a Cs3H2F(110) slab (space group I4/mmm, tetragonal) (thickness t = 9.2 Å) was studied in r2SCAN meta-GGA, where its electron affinity equals 0.32 eV.
Within MS1, the (100) surface plane of rubidium hydrogen sulfide (RbHS) (space group Cmcm, orthorhombic) (thickness t = 4.9 Å) is found to have an electron affinity of 1.06 eV.
Within mTASK, the (110) surface of BaZrWN4 (space group P21/m) (8.0 Å film) (remark: doubtful: the cells may differ in a second way, such as a distortion that only some of them made, so their differences needn't come from the stated change) is found to have an electron affinity of 0.46 eV.
Within vdW-DF3-opt2, a nanosheet of ordered W0.5Mo0.5Te2 is found to have an electron affinity of 4.03 eV.
Within HSE06+D3, a sheet of orthorhombic SiAs2 (space group Pbam) (3 layers) is found to have an electron affinity of 3.76 eV.
a Sn2OFBr(110) slab (space group Cmme, orthorhombic) (thickness t = 10.3 Å) was studied in r2SCAN meta-GGA, where its electron affinity equals 3.03 eV.
an alpha-tellurium dioxide(101) slab (thickness t = 12.2 Å) was studied in HISS, where its electron affinity equals 3.00 eV.
Within DFT (PBEsol), a BaYNO(110) slab (space group Pca21, orthorhombic) (thickness t = 10.9 Å) is found to have an electron affinity of 1.04 eV.
The (001) surface of Sc3InN4 (space group Pmmn) (12.7 Å film) was studied in HSE12, where its electron affinity equals 3.87 eV.
Within HSEsol, a neutral Ta vacancy in a sheet of NaTaOCl4 (28-atom cell) is found to have an electron affinity of 7.58 eV.
Within HSE12s, a CoAl2TeO8(010) slab (space group Cmmm, orthorhombic) (thickness t = 9.5 Å) is found to have an electron affinity of 8.09 eV.
Within DFT (PBEsol), an Ag2PdF4(010) slab (space group P21/c, monoclinic) (thickness t = 4.4 Å) is found to have an electron affinity of 5.24 eV.
Within HISS, a ferroelectric orthorhombic hafnia(110) slab (thickness t = 3.6 Å) is found to have an electron affinity of 1.63 eV. When HfO2 (phase not stated) is measured, the electron affinity is 2.5 eV.
an Ag2HgSnS3Te(010) slab (space group Cm, monoclinic) (thickness t = 8.2 Å) was studied in HISS, where its electron affinity equals 4.34 eV.
The (110) surface plane of gallium orthoarsenate (GaAsO4) (space group C2221, orthorhombic) (thickness t = 15.0 Å) was studied in DFT (PBEsol), where its electron affinity equals 5.33 eV.
Within DFT (PBEsol), an In5GaP6(100) slab (space group C2, monoclinic) (thickness t = 6.2 Å) is found to have an electron affinity of 4.54 eV.
The (010) surface of Ge2SeTe (space group Cm) (8.1 Å film) was studied in r2SCAN meta-GGA, where its electron affinity equals 4.10 eV.
Within TASK, an Al3PAs2(010) slab (space group Cmc21, orthorhombic) (thickness t = 10.3 Å) is found to have an electron affinity of 3.19 eV.
A nanosheet of nickel(II) chloride (NiCl2) (space group P63mc, hexagonal) (3L) was studied in rVV10, where its electron affinity equals 5.71 eV.
a MgPb3S3Se(010) slab (space group Cm, monoclinic) (thickness t = 8.2 Å) was studied in r²SCAN+rVV10, where its electron affinity equals 3.21 eV.
a GaAlNP(11-20) slab (space group P3m1, trigonal) (thickness t = 7.0 Å) was studied in WC, where its electron affinity equals 4.10 eV.
A neutral O vacancy defect (Vac_O) (6-fold site) in a sheet of H2Cd2O3 (28-atom simulation cell) was studied in r²SCAN+D4, where its electron affinity equals 1.47 eV.
Within HSE06 hybrid DFT, a NaYTl2Cl6(11-20) slab (space group R-3, rhombohedral) (thickness t = 3.8 Å) is found to have an electron affinity of 3.02 eV.
an ordered Cs0.5K0.5C(010) slab (space group Pnma, orthorhombic) (thickness t = 5.9 Å) was studied in r2SCAN meta-GGA, where its electron affinity equals 0.38 eV.